compound, space group, system, method, remark, result
amorphous HfO₂ with 6.7 OH/nm², -, "(cyclopentadienyl)trimethoxohafnium adsorbed on a full inhibitor layer of bis(dimethylamino)dimethylsilane (bound by SiMe2(NMe2)2 + H* → SiC4H12N* + C2H7N; 1.7 per nm²), 1.19 nm² periodic slab model", r2SCAN+rVV10, not checked against measurements; one patch of a glass that a learned potential made, molecular adsorption energy (negative if bound) -0.85 eV
AlN, P6₃mc, "wurtzite phase, under negative hydrostatic pressure", r2SCAN, -, strain energy (at 0.8% mean linear strain) 3.8 meV/atom; strain energy (at 2% mean linear strain) 23.2 meV/atom; strain energy (at 4% mean linear strain) 88.1 meV/atom; strain energy (at 6% mean linear strain) 187.7 meV/atom; strain energy (at 8% mean linear strain) 316.2 meV/atom; strain energy (at 10% mean linear strain) 468.2 meV/atom
first transition state (TS1) for breaking the Si-N bond of the Si3N4 model cluster Si(NH₂)(OH)₂-NHSiH₃ with OH⁻(aq), -, "3 further explicit waters, etchant at 1 mol/L, associative path; at this point: Si-O forms", ωB97M-V/SMD//B3LYP-D4, -, Si-N Wiberg bond order (bond to the leaving group) 0.75; intrinsic atomic orbital charge on the central Si 1.83 e; intrinsic atomic orbital charge on the leaving N -1.20 e; Si-O Wiberg bond order (forming bond) 0.14
P substituting for Se in freestanding pentagonal-structured monolayer PdSe₂, -, -, rev-vdW-DF2, not checked against measurements, formation energy when neutral (from black P and solid Se) 0.58 eV
the aqueous equilibrium [SiF(OH)4]⁻ ⇌ [SiO2F(OH)]²⁻ + H2O + H⁺, -, -, DLPNO-CCSD(T)/CBS//B3LYP-D4 plus ωB97M-V/SMD solvation with no outer waters and a literature proton hydration energy, the same calculation in ωB97M-V/SMD missed its lab check; the method's mean absolute error on like measurements is 4.4 log units, pKa at 25 °C 23.3
free pair of neutral barium and platinum atoms, -, "lowest potential curve found, separated-atom asymptote set to zero", scalar-relativistic r2SCAN, not checked against measurements, interaction energy (0.9 Å apart) 544.9 eV; interaction energy (1 Å apart) 338.1 eV; interaction energy (1.1 Å apart) 210.3 eV
amorphous InGaZnO₄ with a low mass density of 4.75 g cm⁻³, -, "O atom (bonded to 1 In and 2 Ga; 2.24 Å from the defect) at an O vacancy holding one H (charge -1; as H on metal; the missing O was bonded to 1 In and 2 Ga; nearest metals Ga at 1.6 Å, Ga at 1.8 Å, In at 2.3 Å, Zn at 3.2 Å and Zn at 3.2 Å)", LAK on r2SCAN geometries, "such values missed their lab check; a learned potential made the glass; metals trap two of the electrons, and in HSE06 such forms are almost never as stable as charge +1", quadrupole coupling C_Q of ¹⁷O 4.54 MHz
"GaEt3 adsorbed on Si(111), with one CH3 on each top Si atom", -, "intact molecule, surface coverage 0.87 nm^-2", r2SCAN+rVV10, -, deformation energy of the surface 0.00 eV; deformation energy of the adsorbate 0.01 eV; interaction energy of the deformed adsorbate and surface -0.59 eV; nonlocal dispersion term of the adsorption energy -0.39 eV
4H-SiC, -, "Taᵢ defect, 4H polytype, charge 0, spin 1/2, about C3v symmetry, nucleus: Si with 4 C at 1.87 to 1.89 Å, 3.68 Å from the atom with the most spin, mean of 3 alike", r2SCAN on HSE06 geometries, -, net spin on the atom (in its Voronoi cell) 0.005 electrons
hydroxylated monoclinic ZrO₂ (1̄11) surface with a bridging OH density of 4.5 nm⁻², -, "reaction [C4H9S]* + Hf(NMe2)4 → NMe2* + [C4H9S]Hf(NMe2)3 (Hf(NMe2)4 = tetrakis(dimethylamido)hafnium) at a full inhibitor layer of butanethiol (bound by BuSH + OH* → C4H9S* + H2O; 3.0 per nm²), in-plane cell area 1.33 nm², pressure of the gas 10 Pa", transition-state theory on ωB97M-V//r2SCAN+rVV10, not checked against measurements; in the adsorbed product the ligand only bridges to the surface; no saddle was found; the products lie above the transition state; with estimated vibrations, "log10 of the net rate per site in s⁻¹, ignoring competing reactions (150 °C) -5.4; log10 of the net rate per site in s⁻¹, ignoring competing reactions (250 °C) -3.8; log10 of the net rate per site in s⁻¹, ignoring competing reactions (350 °C) -2.7"
Si–O bond cleavage in the low-k organosilicate cluster model Si(CH₃)(OH)₂–OSiH₃ by two HF molecules in aqueous solution, -, associative route in 1 M pre-associated etchant with 3 extra explicit solvent waters, B3LYP-D4/C-PCM, this method missed its lab check, Gibbs energy rise at 25 °C (between the two points that set ωB97M-V's barrier) 71.3 kJ/mol
beta-Si₃N₄, -, "(C_N + Ge_Si) complex, charge 0, spin 1/2, on the N site with 3 Si at a mean 1.73 Å, about Cs symmetry, nucleus: N with 3 Si at 1.73 Å, 2.85 Å from the atom with the most spin, mean of 2 alike", HSE06, -, net p spin on the atom (in its PAW sphere) 0.010 electrons
TS for inward diffusion of H at Si-terminated CoSi₂(111), -, "most weakly bound H adatom at a coverage of 10.1 atoms/nm² (5 per cell), the rest remaining adsorbed, between its most stable surface site and its most stable subsurface site within 2.58 Å of the surface", rev-vdW-DF2, the saddle leads to a state with another adatom moved, height of H above the clean surface's top atoms -1.44 Å; distance from H to the nearest Co 1.50 Å; distance from H to the nearest Si 1.85 Å; distance from H to the nearest other H of the layer 2.85 Å; Bader charge of H -0.36 e
lanthanum- and titanium-doped Pca2_1 ZrO₂ with the two dopants on 12.5% and 6.25% of the cation sites respectively and 3.12% of the O sites vacant for charge compensation, -, "σ = 0, Zr₂₆La₄Ti₂O₆₂ SQS (one configuration), monodomain, direction 1 = longest axis, direction 3 = +P defined from the fluorite structure", r2SCAN, not checked against measurements; the polar phase is strongly distorted, piezoelectric constant e31 1.00 C/m²; piezoelectric constant e32 -0.69 C/m²; piezoelectric constant e15 0.40 C/m²; piezoelectric constant e24 1.66 C/m²
gas-phase dissociative ionization e⁻ + ScEtCl2 → ScCl2 + C2H5⁺ + 2 e⁻, -, -, r2SCAN-D4//ωB97X-D3(BJ), not checked against measurements, thermochemical threshold energy at 0 K 11.10 eV
a-Ga-Zn-O (cation ratio Ga:Zn = 1:2), -, "O atom (bonded to 1 Ga and 3 Zn; 3.80 Å from the defect) (the lower in coupling of 2 such) at interstitial H (charge +1; as a hydroxyl; nearest metals Ga at 2.4 Å, Zn at 2.5 Å, Zn at 2.5 Å, Zn at 2.6 Å and Zn at 2.8 Å)", r2SCAN, such values missed their lab check; a learned potential made the glass; includes a lasting rearrangement of the glass, quadrupole coupling C_Q of ¹⁷O -2.33 MHz; field-gradient asymmetry η 0.61